DFT results

With DFT (r2SCAN), we obtain for a Ga atom (neighbours O at 1.81, 1.81 and 1.89 Å; nearest metal Zn at 3.01 Å; 1.77 Å from the defect) with the most spin in its sphere at an O vacancy (charge +1; the missing O was bonded to 1 In, 1 Ga and 1 Zn; nearest metals Ga at 1.8 Å, Zn at 1.9 Å, In at 2.4 Å, Zn at 3.3 Å and Zn at 3.4 Å) in amorphous multicomponent oxide with In, Ga and Zn cations in a mole ratio of 2:1:2 (remark: a learned potential made the glass; this form is never the stable one in HSE06) an integrated s spin density within the atom's PAW sphere of 0.039 electrons, a p-orbital spin population in the atom's PAW sphere of 0.067 electrons and a spin-up minus spin-down d occupation in the atom's PAW sphere of 0.015 electrons. With LAK on r2SCAN geometries, we obtain for a Ga atom (neighbours O at 1.82, 1.82, 1.86 and 1.90 Å; nearest metal Zn at 2.93 Å; 6.77 Å from the defect) at an O vacancy holding one H (charge 0; as H on metal; the missing O was bonded to 2 In, 1 Ga and 1 Zn; nearest metals In at 1.9 Å, Zn at 2.0 Å, Ga at 2.6 Å, In at 2.6 Å and Zn at 3.0 Å) in amorphous multicomponent oxide with In, Ga and Zn cations in a mole ratio of 1:3:6 (remark: a learned potential made the glass; this form is never the stable one in HSE06) an integrated s spin density within the atom's PAW sphere of 0.002 electrons, a p-orbital spin population in the atom's PAW sphere of 0.002 electrons and a spin-up minus spin-down d occupation in the atom's PAW sphere of 0.000 electrons. Calculations on an O atom (neighbours Ga at 1.83 Å (which has 4 O), Ga at 1.87 Å (4 O), Zn at 2.01 Å (4 O); H at 2.13 Å; 2.13 Å from the defect) at interstitial H (charge 0; as H on metal; nearest metals Zn at 1.9 Å, Ga at 1.9 Å, Ga at 2.2 Å, Ga at 2.9 Å and Zn at 2.9 Å) in a-Ga-Zn-O (cation ratio Ga:Zn = 5:1) with HSE06 on r2SCAN geometries (remark: a learned potential made the glass; this form is never the stable one in HSE06) yield an integrated s spin density within the atom's PAW sphere of 0.006 electrons and a p-orbital spin population in the atom's PAW sphere of 0.096 electrons. Calculations on an In atom (neighbours O at 2.07, 2.10, 2.19, 2.20 and 2.28 Å; nearest metal Ga at 2.96 Å; 4.21 Å from the defect) at an O vacancy (charge +1; the missing O was bonded to 2 Ga and 1 Zn; nearest metals Ga at 1.9 Å, Zn at 1.9 Å, Ga at 1.9 Å, Ga at 3.1 Å and Ga at 3.3 Å) in amorphous In-Ga-Zn oxide (In:Ga:Zn = 1:2:1) with HSE06 on r2SCAN geometries (remark: a learned potential made the glass; the structure isn't a minimum in HSE06; this form is never the stable one in HSE06) yield an integrated s spin density within the atom's PAW sphere of 0.001 electrons, a p-orbital spin population in the atom's PAW sphere of 0.000 electrons and a spin-up minus spin-down d occupation in the atom's PAW sphere of 0.000 electrons. With LAK on r2SCAN geometries, we obtain for a Zn atom (neighbours O at 1.92, 1.96, 1.99 and 2.10 Å; nearest metal Zn at 2.79 Å; 4.49 Å from the defect) at an O vacancy (charge +1; the missing O was bonded to 1 Ga and 3 Zn; nearest metals Ga at 1.5 Å, Zn at 1.9 Å, Zn at 2.2 Å, Zn at 2.3 Å and Zn at 3.4 Å) in a-Ga-Zn-O (cation ratio Ga:Zn = 1:5) (remark: a learned potential made the glass; this form is never the stable one in HSE06) an integrated s spin density within the atom's PAW sphere of 0.002 electrons, a p-orbital spin population in the atom's PAW sphere of 0.003 electrons and a spin-up minus spin-down d occupation in the atom's PAW sphere of 0.003 electrons. Calculations on an In atom (neighbours O at 2.08, 2.11, 2.15, 2.19 and 2.44 Å; nearest metal Ga at 3.15 Å; 4.59 Å from the defect) at an O vacancy (charge +1; the missing O was bonded to 4 Ga; nearest metals Ga at 1.9 Å, Ga at 2.1 Å, Ga at 2.4 Å, Ga at 2.4 Å and Ga at 3.2 Å) in a-In-Ga-O (cation ratio In:Ga = 1:5) with HSE06 on r2SCAN geometries (remark: a learned potential made the glass; this form is never the stable one in HSE06) yield an integrated s spin density within the atom's PAW sphere of 0.008 electrons, a p-orbital spin population in the atom's PAW sphere of 0.003 electrons and a spin-up minus spin-down d occupation in the atom's PAW sphere of 0.001 electrons. Calculations on an In atom (neighbours O at 2.01, 2.08, 2.09 and 2.11 Å; nearest metal Zn at 3.02 Å; 3.68 Å from the defect) at interstitial H (charge 0; as H on metal; nearest metals Zn at 1.8 Å, Ga at 3.1 Å, Zn at 3.2 Å, In at 3.2 Å and In at 3.3 Å) in a-InGaZnO4 (low density, 5.24 g/cc) with DFT (r2SCAN) (remark: a learned potential made the glass; this form is never the stable one in HSE06) yield an integrated s spin density within the atom's PAW sphere of 0.000 electrons, a p-orbital spin population in the atom's PAW sphere of 0.000 electrons and a spin-up minus spin-down d occupation in the atom's PAW sphere of 0.000 electrons. With LAK on r2SCAN geometries, we obtain for a Zn atom (neighbours O at 1.97, 1.98 and 2.01 Å; nearest metal Zn at 2.74 Å; 1.86 Å from the defect) with the most spin in its sphere at an O vacancy (charge +1; the missing O was bonded to 1 In, 1 Ga and 2 Zn; nearest metals Zn at 1.9 Å, Zn at 1.9 Å, In at 2.2 Å, Ga at 2.9 Å and Ga at 3.6 Å) in amorphous multicomponent oxide with In, Ga and Zn cations in a mole ratio of 1:1:2 (remark: a learned potential made the glass; it may ionize in a larger cell; this form is never the stable one in HSE06) an integrated s spin density within the atom's PAW sphere of 0.056 electrons, a p-orbital spin population in the atom's PAW sphere of 0.052 electrons and a spin-up minus spin-down d occupation in the atom's PAW sphere of 0.005 electrons. With HSE06 on r2SCAN geometries, we obtain for an In atom (neighbours O at 2.09, 2.12, 2.13, 2.15 and 2.18 Å; nearest metal Zn at 3.03 Å; 6.41 Å from the defect) at an O vacancy holding one H (charge 0; as H on metal; the missing O was bonded to 1 In and 2 Zn; nearest metals Zn at 1.8 Å, Zn at 2.0 Å, In at 2.1 Å, In at 3.2 Å and Zn at 3.3 Å) in a-In-Zn-O (cation ratio In:Zn = 1:2) (remark: a learned potential made the glass; it may ionize in a larger cell; this form is never the stable one in HSE06) an integrated s spin density within the atom's PAW sphere of 0.005 electrons, a p-orbital spin population in the atom's PAW sphere of 0.002 electrons and a spin-up minus spin-down d occupation in the atom's PAW sphere of 0.001 electrons. With LAK on r2SCAN geometries, we obtain for an O atom (neighbours Ga at 1.87 Å (which has 4 O), Zn at 1.98 Å (4 O), Zn at 2.03 Å (4 O), Zn at 2.15 Å (4 O); 2.49 Å from the defect) at interstitial H (charge 0; as H on metal; nearest metals Zn at 1.7 Å, Zn at 1.9 Å, Zn at 2.9 Å, Zn at 3.0 Å and Ga at 3.1 Å) in amorphous Ga-Zn oxide (Ga:Zn = 1:2) (remark: a learned potential made the glass; this form is never the stable one in HSE06) an integrated s spin density within the atom's PAW sphere of 0.005 electrons and a p-orbital spin population in the atom's PAW sphere of 0.095 electrons. With HSE06 on r2SCAN geometries, we obtain for a Ga atom (neighbours O at 1.82, 1.83 and 1.84 Å; nearest metal Ga at 2.99 Å; 1.98 Å from the defect) with the most spin in its sphere at an O vacancy (charge +1; the missing O was bonded to 3 Ga; nearest metals Ga at 2.0 Å, Ga at 2.1 Å, Ga at 2.4 Å, Ga at 2.8 Å and Ga at 3.3 Å) in amorphous In-Ga oxide (In:Ga = 1:2) (remark: a learned potential made the glass; this form is never the stable one in HSE06) an integrated s spin density within the atom's PAW sphere of 0.079 electrons, a p-orbital spin population in the atom's PAW sphere of 0.087 electrons and a spin-up minus spin-down d occupation in the atom's PAW sphere of 0.012 electrons. With DFT (r2SCAN), we obtain for a Ga atom (neighbours O at 1.85, 1.87, 1.88 and 1.95 Å; nearest metal Ga at 2.93 Å; 5.34 Å from the defect) at an O vacancy (charge +1; the missing O was bonded to 3 Ga; nearest metals Ga at 1.8 Å, Ga at 2.4 Å, Ga at 2.8 Å, Ga at 2.9 Å and Ga at 3.1 Å) in amorphous multicomponent oxide with In, Ga and Zn cations in a mole ratio of 1:4:1 (remark: a learned potential made the glass; this form is never the stable one in HSE06) an integrated s spin density within the atom's PAW sphere of 0.003 electrons, a p-orbital spin population in the atom's PAW sphere of 0.002 electrons and a spin-up minus spin-down d occupation in the atom's PAW sphere of 0.000 electrons. With LAK on r2SCAN geometries, we obtain for an O atom (neighbours Ga at 1.93 Å (which has 5 O), In at 2.08 Å (4 O), In at 2.24 Å (6 O), In at 2.30 Å (5 O); 2.91 Å from the defect) at an O vacancy (charge +1; the missing O was bonded to 3 In; nearest metals In at 2.1 Å, In at 2.3 Å, In at 2.4 Å, In at 2.8 Å and Ga at 3.7 Å) in a-In-Ga-O (cation ratio In:Ga = 3:1) (remark: a learned potential made the glass; it may ionize in a larger cell; this form is never the stable one in HSE06) an integrated s spin density within the atom's PAW sphere of 0.007 electrons and a p-orbital spin population in the atom's PAW sphere of 0.060 electrons. With HSE06 on r2SCAN geometries, we obtain for an O atom (neighbours Ga at 1.87 Å (which has 5 O), Ga at 1.92 Å (5 O), Zn at 1.93 Å (3 O); 1.81 Å from the defect) at an O vacancy holding one H (charge 0; as H on metal; the missing O was bonded to 2 Ga and 1 Zn; nearest metals Ga at 1.9 Å, Ga at 2.0 Å, Zn at 2.1 Å, Ga at 2.6 Å and Zn at 3.1 Å) in a-Ga-Zn-O (cation ratio Ga:Zn = 2:1) (remark: a learned potential made the glass; this form is never the stable one in HSE06) an integrated s spin density within the atom's PAW sphere of 0.009 electrons and a p-orbital spin population in the atom's PAW sphere of 0.084 electrons. With DFT (r2SCAN), we obtain for an O atom (neighbours Zn at 1.93 Å (which has 4 O), Zn at 2.05 Å (4 O), In at 2.07 Å (4 O), Zn at 2.39 Å (5 O); 2.74 Å from the defect) at interstitial H (charge 0; as H on metal; nearest metals In at 2.2 Å, Ga at 2.7 Å, Ga at 2.9 Å, Zn at 3.0 Å and Zn at 3.0 Å) in amorphous multicomponent oxide with In, Ga and Zn cations in a mole ratio of 1:3:2 (remark: a learned potential made the glass; this form is never the stable one in HSE06) an integrated s spin density within the atom's PAW sphere of 0.001 electrons and a p-orbital spin population in the atom's PAW sphere of 0.065 electrons. With DFT (r2SCAN), we obtain for a Zn atom (neighbours O at 1.95, 1.98, 2.00 and 2.08 Å; H at 1.75 Å; nearest metal In at 3.07 Å; 1.75 Å from the defect) at interstitial H (charge 0; as H on metal; nearest metals Zn at 1.7 Å, In at 2.2 Å, In at 2.8 Å, In at 3.0 Å and Ga at 3.2 Å) in amorphous In-Ga-Zn oxide (In:Ga:Zn = 10:1:1) (remark: a learned potential made the glass; the structure isn't a minimum in HSE06; this form is never the stable one in HSE06) an integrated s spin density within the atom's PAW sphere of -0.008 electrons, a p-orbital spin population in the atom's PAW sphere of 0.001 electrons and a spin-up minus spin-down d occupation in the atom's PAW sphere of 0.076 electrons. Calculations on an O atom (neighbours Zn at 1.88 Å (which has 4 O), Zn at 1.94 Å (4 O), Zn at 2.00 Å (4 O), In at 2.20 Å (6 O); 2.39 Å from the defect) at interstitial H (charge 0; as H on metal; nearest metals Zn at 1.7 Å, In at 2.3 Å, In at 2.5 Å, In at 3.1 Å and Zn at 3.2 Å) in amorphous multicomponent oxide with In, Ga and Zn cations in a mole ratio of 5:1:6 with LAK on r2SCAN geometries (remark: a learned potential made the glass; the structure isn't a minimum in HSE06; this form is never the stable one in HSE06) yield an integrated s spin density within the atom's PAW sphere of 0.004 electrons and a p-orbital spin population in the atom's PAW sphere of 0.095 electrons. Calculations on an H atom (neighbours Ga at 1.58 Å (which has 3 O); nearest O at 2.54 and 2.59 Å) at an O vacancy holding two H (charge +1; as one H on metal and a hydroxyl; the missing O was bonded to 3 Ga; nearest metals Ga at 2.0 Å, Ga at 2.2 Å, Ga at 2.6 Å, Ga at 2.7 Å and Ga at 2.9 Å) in Ga2O3 in the amorphous phase with DFT (r2SCAN) (remark: a learned potential made the glass; this form is never the stable one in HSE06) yield an integrated s spin density within the atom's PAW sphere of 0.006 electrons. Calculations on a Zn atom (neighbours O at 1.96, 2.00, 2.01 and 2.01 Å; nearest metal Ga at 2.69 Å; 2.57 Å from the defect) at an O vacancy (charge +1; the missing O was bonded to 2 Ga and 1 Zn; nearest metals Ga at 1.7 Å, Ga at 1.9 Å, Zn at 2.6 Å, Zn at 2.8 Å and Ga at 3.3 Å) in a-Ga-Zn-O (cation ratio Ga:Zn = 1:1) with HSE06 on r2SCAN geometries (remark: a learned potential made the glass; it may ionize in a larger cell; this form is never the stable one in HSE06) yield an integrated s spin density within the atom's PAW sphere of 0.009 electrons, a p-orbital spin population in the atom's PAW sphere of 0.007 electrons and a spin-up minus spin-down d occupation in the atom's PAW sphere of 0.010 electrons. With HSE06 on r2SCAN geometries, we obtain for an In atom (neighbours O at 2.10, 2.11, 2.12, 2.18 and 2.19 Å; nearest metal In at 3.07 Å; 4.87 Å from the defect) at an O vacancy (charge +1; the missing O was bonded to 2 In and 2 Zn; nearest metals In at 2.1 Å, Zn at 2.2 Å, In at 2.3 Å, Zn at 2.5 Å and Zn at 3.5 Å) in amorphous multicomponent oxide with In, Ga and Zn cations in a mole ratio of 2:1:1 (remark: a learned potential made the glass; it may ionize in a larger cell; this form is never the stable one in HSE06) an integrated s spin density within the atom's PAW sphere of 0.002 electrons, a p-orbital spin population in the atom's PAW sphere of 0.001 electrons and a spin-up minus spin-down d occupation in the atom's PAW sphere of 0.000 electrons. With HSE06 on r2SCAN geometries, we obtain for a Zn atom (neighbours O at 1.87, 1.90, 2.11 and 2.37 Å; nearest metal In at 3.15 Å; 1.92 Å from the defect) at an O vacancy (charge +1; the missing O was bonded to 1 In and 3 Zn; nearest metals In at 1.8 Å, Zn at 1.9 Å, Zn at 2.2 Å, Zn at 2.6 Å and Zn at 3.3 Å) in a-In-Zn-O (cation ratio In:Zn = 1:1) (remark: a learned potential made the glass; it may ionize in a larger cell; this form is never the stable one in HSE06) an integrated s spin density within the atom's PAW sphere of 0.004 electrons, a p-orbital spin population in the atom's PAW sphere of 0.011 electrons and a spin-up minus spin-down d occupation in the atom's PAW sphere of 0.010 electrons. Calculations on an In atom (neighbours O at 2.08, 2.10, 2.11 and 2.13 Å; nearest metal Zn at 3.02 Å; 4.91 Å from the defect) at an O vacancy (charge +1; the missing O was bonded to 2 In and 2 Zn; nearest metals In at 1.9 Å, Zn at 2.2 Å, In at 2.3 Å, Zn at 2.6 Å and In at 3.4 Å) in amorphous multicomponent oxide with In, Ga and Zn cations in a mole ratio of 4:2:3 with LAK on r2SCAN geometries (remark: a learned potential made the glass; this form is never the stable one in HSE06) yield an integrated s spin density within the atom's PAW sphere of 0.001 electrons, a p-orbital spin population in the atom's PAW sphere of 0.001 electrons and a spin-up minus spin-down d occupation in the atom's PAW sphere of 0.000 electrons. Calculations on an In atom (neighbours O at 2.07, 2.11, 2.18 and 2.21 Å; nearest metal Zn at 3.12 Å; 1.87 Å from the defect) with the most spin in its sphere at an O vacancy (charge +1; the missing O was bonded to 1 In and 3 Zn; nearest metals In at 1.9 Å, Zn at 2.2 Å, Zn at 2.5 Å, Zn at 2.5 Å and In at 3.3 Å) in a-In-Zn-O (cation ratio In:Zn = 1:3) with DFT (r2SCAN) (remark: a learned potential made the glass; it may ionize in a larger cell; this form is never the stable one in HSE06) yield an integrated s spin density within the atom's PAW sphere of 0.092 electrons, a p-orbital spin population in the atom's PAW sphere of 0.058 electrons and a spin-up minus spin-down d occupation in the atom's PAW sphere of 0.005 electrons.